First-principles data

[HSE06 on r2SCAN geometries] amorphous oxide of In and Ga in the atomic ratio 2:1, O atom (bonded to 3 In and 1 Ga; 3.64 Å from the defect) at interstitial H (charge -1; as H on metal; nearest metals Ga at 1.7 Å, In at 2.2 Å, In at 2.8 Å, Ga at 2.9 Å and Ga at 3.1 Å) (remark: such values missed their lab check; a learned potential made the glass; the structure isn't a minimum in HSE06; usually not the lowest form at this charge): ¹⁷O quadrupolar coupling constant C_Q = -3.52 MHz
[r²SCAN] amorphous Ga-Zn oxide (Ga:Zn = 1:1), O atom (bonded to 3 Ga and 1 Zn at 1.92 to 2.18 Å), defect-free, quenched sample 3 (remark: such values missed their lab check; a learned potential made the glass): ¹⁷O quadrupolar coupling constant C_Q = 2.67 MHz, quadrupolar asymmetry parameter η_Q = 0.54
[HSE06 on r2SCAN geometries] amorphous oxide of In and Zn in the atomic ratio 2:1, O atom (bonded to 3 In; 3.15 Å from the defect) at an O vacancy (charge +2; the missing O was bonded to 3 In; nearest metals In at 2.0 Å, In at 2.5 Å, In at 3.4 Å, In at 3.5 Å and In at 3.7 Å) (remark: such values missed their lab check; a learned potential made the glass): ¹⁷O quadrupolar coupling constant C_Q = 5.67 MHz
[LAK on r2SCAN geometries] amorphous InGaZnO_x (In/Ga/Zn molar ratio 1/4/1), O atom (bonded to 1 In and 3 Ga; 3.71 Å from the defect) at interstitial H (charge +1; as a hydroxyl; nearest metals Ga at 2.3 Å, Zn at 2.3 Å, Ga at 2.4 Å, Ga at 2.5 Å and In at 2.8 Å) (remark: such values missed their lab check; a learned potential made the glass): ¹⁷O quadrupolar coupling constant C_Q = 1.43 MHz
[HSE06 on r2SCAN geometries] amorphous oxide of In and Ga in the atomic ratio 1:1, O atom (bonded to 3 In; 3.95 Å from the defect) at interstitial H (charge +1; as a hydroxyl; nearest metals Ga at 2.4 Å, In at 2.6 Å, In at 2.6 Å, In at 2.7 Å and In at 2.9 Å) (remark: such values missed their lab check; a learned potential made the glass): ¹⁷O quadrupolar coupling constant C_Q = 7.09 MHz
[HSE06 on r2SCAN geometries] amorphous oxide of Ga and Zn in the atomic ratio 1:2, O atom (bonded to 1 Ga and 2 Zn; 2.80 Å from the defect) at interstitial H (charge +1; as a hydroxyl; nearest metals Zn at 2.4 Å, Zn at 2.4 Å, Zn at 2.4 Å, Ga at 2.6 Å and Zn at 2.8 Å) (remark: such values missed their lab check; a learned potential made the glass; includes a lasting rearrangement of the glass): ¹⁷O quadrupolar coupling constant C_Q = 5.23 MHz
[LAK on r2SCAN geometries] amorphous InGaZnO_x (In/Ga/Zn molar ratio 3/2/1), O atom (bonded to 2 In and 1 Ga; 3.12 Å from the defect) at an O vacancy holding one H (charge +1; as H on metal; the missing O was bonded to 2 In, 1 Ga and 1 Zn; nearest metals Ga at 1.9 Å, Zn at 2.1 Å, In at 2.3 Å, In at 2.7 Å and In at 3.2 Å) (remark: such values missed their lab check; a learned potential made the glass): ¹⁷O quadrupolar coupling constant C_Q = 4.21 MHz
[LAK on r2SCAN geometries] amorphous oxide of In and Ga in the atomic ratio 1:2, O atom (bonded to 3 Ga; 2.90 Å from the defect) at an O vacancy holding one H (charge -1; as H on metal; the missing O was bonded to 1 In and 2 Ga; nearest metals Ga at 1.8 Å, In at 2.1 Å, Ga at 2.4 Å, In at 3.0 Å and Ga at 3.6 Å) (remark: such values missed their lab check; a learned potential made the glass; it may ionize in a larger cell; metals trap two of the electrons, and in HSE06 such forms are almost never as stable as charge +1): ¹⁷O quadrupolar coupling constant C_Q = 4.92 MHz
[LAK on r2SCAN geometries] amorphous Ga-Zn oxide (Ga:Zn = 1:5), O atom (bonded to 1 Ga and 3 Zn; 2.82 Å from the defect) at an O vacancy (charge 0; the missing O was bonded to 2 Ga and 1 Zn; nearest metals Ga at 1.5 Å, Ga at 1.5 Å, Zn at 2.1 Å, Zn at 3.0 Å and Zn at 3.4 Å) (remark: such values missed their lab check; a learned potential made the glass): ¹⁷O quadrupolar coupling constant C_Q = -3.01 MHz
[r²SCAN] amorphous oxide of In and Zn in the atomic ratio 1:3, O atom (of a hydroxyl; neighbours Zn at 2.09 Å (which has 4 O), In at 2.19 Å (6 O), In at 2.34 Å (6 O); H at 0.986 Å; 0.99 Å from the defect) at interstitial H (charge +1; as a hydroxyl; nearest metals Zn at 2.4 Å, Zn at 2.4 Å, Zn at 2.6 Å, In at 2.6 Å and In at 2.9 Å) (remark: such values missed their lab check; a learned potential made the glass): ¹⁷O quadrupolar coupling constant C_Q = -5.23 MHz, quadrupolar asymmetry parameter η_Q = 0.45
[r²SCAN] amorphous InGaZnO_x (In/Ga/Zn molar ratio 5/1/3), O atom (bonded to 2 In and 2 Zn at 1.90 to 2.18 Å), sample 6, generated by quenching, no defect introduced (remark: such values missed their lab check; a learned potential made the glass): ¹⁷O quadrupolar coupling constant C_Q = 1.19 MHz, quadrupolar asymmetry parameter η_Q = 0.62
[LAK on r2SCAN geometries] amorphous oxide of Ga and Zn in the atomic ratio 5:1, O atom (bonded to 2 Ga and 1 Zn; 3.62 Å from the defect) at an O vacancy (charge +2; the missing O was bonded to 3 Ga; nearest metals Ga at 1.8 Å, Ga at 2.4 Å, Ga at 2.6 Å, Ga at 2.9 Å and Ga at 3.3 Å) (remark: such values missed their lab check; a learned potential made the glass; includes a lasting rearrangement of the glass): ¹⁷O quadrupolar coupling constant C_Q = 5.03 MHz
[HSE06 on r2SCAN geometries] amorphous InGaZnO_x (In/Ga/Zn molar ratio 2/3/1), O atom (bonded to 4 In; 2.56 Å from the defect) at an O vacancy (charge +2; the missing O was bonded to 4 In; nearest metals In at 2.2 Å, In at 2.4 Å, In at 2.6 Å, Ga at 2.7 Å and In at 2.8 Å) (remark: such values missed their lab check; a learned potential made the glass): ¹⁷O quadrupolar coupling constant C_Q = -2.79 MHz
[r²SCAN] amorphous form of In₂O₃, O atom (bonded to 3 In; 2.78 Å from the defect) at interstitial H (charge +1; as a hydroxyl; nearest metals In at 2.5 Å, In at 2.6 Å, In at 2.7 Å, In at 2.8 Å and In at 2.9 Å) (remark: such values missed their lab check; a learned potential made the glass; the sign means little, as η is near 1): ¹⁷O quadrupolar coupling constant C_Q = 4.75 MHz, quadrupolar asymmetry parameter η_Q = 0.97
[LAK on r2SCAN geometries] amorphous InGaZnO_x (In/Ga/Zn molar ratio 1/3/2), O atom (bonded to 1 In and 3 Zn; 2.87 Å from the defect) at an O vacancy holding two H (charge +2; as one H on metal and a hydroxyl; the missing O was bonded to 1 Ga and 3 Zn; nearest metals Zn at 1.8 Å, Zn at 1.9 Å, Ga at 2.2 Å, Zn at 2.9 Å and Ga at 3.3 Å) (remark: such values missed their lab check; a learned potential made the glass): ¹⁷O quadrupolar coupling constant C_Q = 2.69 MHz
[r²SCAN] amorphous InGaZnO_x (In/Ga/Zn molar ratio 4/2/3), O atom (bonded to 2 In, 1 Ga and 1 Zn; 3.08 Å from the defect) at an O vacancy (charge 0; the missing O was bonded to 1 In, 1 Ga and 2 Zn; nearest metals Ga at 1.5 Å, Zn at 1.7 Å, Zn at 2.1 Å, In at 2.4 Å and Zn at 3.4 Å) (remark: such values missed their lab check; a learned potential made the glass; the sign means little, as η is near 1): ¹⁷O quadrupolar coupling constant C_Q = 2.26 MHz, quadrupolar asymmetry parameter η_Q = 0.90
[HSE06 on r2SCAN geometries] amorphous InGaZnO_x (In/Ga/Zn molar ratio 2/1/3), O atom (bonded to 1 In and 3 Zn; 3.21 Å from the defect) at an O vacancy (charge 0; the missing O was bonded to 2 In and 2 Zn; nearest metals In at 1.6 Å, Zn at 1.8 Å, In at 2.3 Å, Zn at 2.5 Å and Zn at 3.4 Å) (remark: such values missed their lab check; a learned potential made the glass; the sign means little, as η is near 1): ¹⁷O quadrupolar coupling constant C_Q = -2.00 MHz
[LAK on r2SCAN geometries] amorphous oxide of Ga and Zn in the atomic ratio 2:1, O atom (bonded to 2 Ga and 2 Zn; to 3 Ga without the defect; 2.67 Å from the defect) at interstitial H (charge -1; as H on metal; nearest metals Zn at 1.7 Å, Ga at 1.7 Å, Ga at 3.2 Å, Ga at 3.3 Å and Ga at 3.4 Å) (remark: such values missed their lab check; a learned potential made the glass; usually not the lowest form at this charge; includes a lasting rearrangement of the glass): ¹⁷O quadrupolar coupling constant C_Q = 3.80 MHz
[r²SCAN] amorphous oxide of In and Zn in the atomic ratio 5:1, O atom (bonded to 3 In; 1.91 Å from the defect) at interstitial H (charge +1; as a hydroxyl; nearest metals In at 2.4 Å, In at 2.6 Å, Zn at 2.8 Å, In at 2.8 Å and In at 2.8 Å) (remark: such values missed their lab check; a learned potential made the glass): ¹⁷O quadrupolar coupling constant C_Q = -1.80 MHz, quadrupolar asymmetry parameter η_Q = 0.82
[LAK on r2SCAN geometries] amorphous InGaZnO_x (In/Ga/Zn molar ratio 3/1/1), O atom (bonded to 4 In; 3.00 Å from the defect) at an O vacancy (charge +2; the missing O was bonded to 4 In; nearest metals In at 2.2 Å, In at 2.4 Å, In at 2.5 Å, In at 2.8 Å and Zn at 3.3 Å) (remark: such values missed their lab check; a learned potential made the glass; includes a lasting rearrangement of the glass; the sign means little, as η is near 1): ¹⁷O quadrupolar coupling constant C_Q = -2.50 MHz
[HSE06 on r2SCAN geometries] amorphous InGaZnO_x (In/Ga/Zn molar ratio 4/1/1), O atom (bonded to 3 In and 1 Zn; 3.04 Å from the defect) at interstitial H (charge -1; as H on metal; nearest metals Zn at 1.8 Å, In at 1.8 Å, Zn at 3.2 Å, Ga at 3.4 Å and Ga at 3.7 Å) (remark: such values missed their lab check; a learned potential made the glass; usually not the lowest form at this charge; includes a lasting rearrangement of the glass): ¹⁷O quadrupolar coupling constant C_Q = -3.71 MHz
[r²SCAN] amorphous In-Ga-Zn oxide (In:Ga:Zn = 5:1:6), O atom (bonded to 1 In and 3 Zn at 1.96 to 2.16 Å), defect-free, quenched sample 7 (remark: such values missed their lab check; a learned potential made the glass): ¹⁷O quadrupolar coupling constant C_Q = -2.30 MHz, quadrupolar asymmetry parameter η_Q = 0.74
[LAK on r2SCAN geometries] amorphous InGaZnO_x (In/Ga/Zn molar ratio 1/2/1), O atom (bonded to 3 In and 1 Zn; 3.49 Å from the defect) at interstitial H (charge +1; as a hydroxyl; nearest metals In at 2.6 Å, Zn at 2.7 Å, In at 2.8 Å, Zn at 2.9 Å and In at 3.0 Å) (remark: such values missed their lab check; a learned potential made the glass): ¹⁷O quadrupolar coupling constant C_Q = 3.67 MHz
[HSE06 on r2SCAN geometries] amorphous InGaZnO_x (In/Ga/Zn molar ratio 3/1/2), O atom (bonded to 2 In and 1 Ga; 3.99 Å from the defect) at interstitial H (charge -1; as a hydroxyl; nearest metals Ga at 2.3 Å, Zn at 2.6 Å, In at 2.7 Å, Ga at 2.8 Å and In at 2.8 Å) (remark: such values missed their lab check; a learned potential made the glass; it may ionize in a larger cell; metals trap two of the electrons, and in HSE06 such forms are almost never as stable as charge +1): ¹⁷O quadrupolar coupling constant C_Q = 4.28 MHz